Calculated properties

formula  symmetry  case  functional  result
monoclinic NbYbSr2O6  P21/c, No. 14  300 K  r2SCAN meta-GGA  lattice thermal conductivity along the a axis within a single 100 nm grain 2.3 W/mK; lattice thermal conductivity along the b axis within a single 100 nm grain 2.2 W/mK; grain-interior phonon thermal conductivity parallel to c at 100 nm grain size 2.3 W/mK
orthorhombic ordered Hg0.25Zn0.75S  Pmn21, No. 31  300 K  r2SCAN meta-GGA  50% thermal conductivity accumulation frequency at 100 nm grain size 74 cm^-1; 90% thermal conductivity accumulation frequency at 100 nm grain size 136 cm^-1
rhombohedral LiHF2  R-3m, No. 166  -  r2SCAN meta-GGA  Li-projected mean phonon frequency 351 cm^-1; H-projected mean phonon frequency 1293 cm^-1; F-projected mean phonon frequency 290 cm^-1
wurtzite-derived Mg2SbN3  -  mobile electrons  r2SCAN+SOC  Seebeck coefficient S at T = 600 K and doping concentration 1e+18 cm⁻³ -401 μV K⁻¹; Seebeck coefficient S at T = 600 K and doping concentration 1e+19 cm⁻³ -211 μV K⁻¹; Seebeck coefficient S at T = 600 K and doping concentration 1e+20 cm⁻³ -71 μV K⁻¹
monoclinic Ca2Rb2Si3O9  Pc, No. 7  -  HSE06 hybrid DFT  electronic dielectric constant 2.42; index of refraction (n) 1.56; optical birefringence 0.011; optical reflectivity at photon energies below Eg 0.047; electronic polarizability volume 19.9 Å³ per formula unit
monoclinic NbPrO4  C2/c, No. 15  hole carriers  r2SCAN+SOC  (PF/τ)_max (300 K) 14 ×10¹⁰ W/(m K² s); (PF/τ)_max (600 K) 26 ×10¹⁰ W/(m K² s); (PF/τ)_max (900 K) 31 ×10¹⁰ W/(m K² s)
RbMnP  P4/nmm  at 300 K  r2SCAN+rVV10  v_median of heat carriers along the axis of largest κ 1.8 km/s; median relaxation time of heat-carrying phonons along the highest-κ direction 21 ps
orthorhombic Ga2Sc  Imma, No. 74  -  r2SCAN meta-GGA  highest phonon frequency ω_max 258 cm^-1; average phonon frequency ⟨ω⟩ 163 cm^-1; Debye temperature θD from the average phonon frequency 314 K; width of the widest forbidden frequency range between phonon bands 0 cm^-1; vibrational zero-point energy 30.4 meV/atom; heat capacity per unit mass at constant volume and 298 K 0.383 J/g·K